{"formula": "SrZnOSe", "sg": "P212121", "xc": "r2SCAN meta-GGA", "⟨q_Bader⟩(Sr) [e]": 1.56, "⟨q_Bader⟩(Zn) [e]": 1.01, "⟨q_Bader⟩(O) [e]": -1.38, "⟨q_Bader⟩(Se) [e]": -1.19}
{"formula": "BaSrGaGeN", "sg": "P2₁/m", "xc": "r2SCAN+rVV10", "⟨q_Bader⟩(Ba) [e]": 1.30, "⟨q_Bader⟩(Sr) [e]": 1.43, "⟨q_Bader⟩(Ga) [e]": 0.31, "⟨q_Bader⟩(Ge) [e]": -1.30, "⟨q_Bader⟩(N) [e]": -1.74}
{"formula": "ZrFeAl₅", "sg": "P4/mmm", "xc": "r2SCAN meta-GGA", "⟨q_Bader⟩(Zr) [e]": 0.99, "⟨q_Bader⟩(Fe) [e]": -3.90, "⟨q_Bader⟩(Al) [e]": 0.58}
{"formula": "Ag₂PO₄", "sg": "P1̄", "xc": "r2SCAN meta-GGA", "⟨q_Bader⟩(Ag) [e]": 0.89, "⟨q_Bader⟩(P) [e]": 3.85, "⟨q_Bader⟩(O) [e]": -1.41}